First-principles data

a B3 lithium chloride(1 1 0) slab (film thickness 7.7 Å) was studied in LAK, where its electron affinity equals 1.49 eV.
Within LDA, a (100) film of Na3H2I (about 9 Å thick (on the ordered crystal's own axes), with Ag for the outermost Na) is found to have an electron affinity of 3.93 eV.